First-principles data

According to DFT-r2SCAN, ScNbB2 (100) [Pmn21] (d_slab = 6.3 Å) has a N(E) within ~0.2 eV of EF of 0.396 states/eV per atom.